We ran r2SCAN meta-GGA on the Ce-Pd-Al-In compound CePd2Al2In6 (C2/m, No. 12) and found that its energy of formation is -0.44 eV per atom.

When the (100) surface of Pd-Au-Ag compound Pd6Au2Ag (C2/m, No. 12) (d_slab = 8.4 Å) is calculated with HSE06 hybrid DFT, the calculated band gap is 0.00 eV.

When O substituting for F (site 1 of 2) in Ba2CdSe2F2 (P-4m2) (1 in 8) is calculated with SevenNet-0 (machine-learned potential), the substitution energy is 2.84 eV.

We ran HSE06 hybrid DFT on the (001) surface of BaCdO2 (Pnma) (17.9 Å film) and found that its ionization potential is 6.04 eV.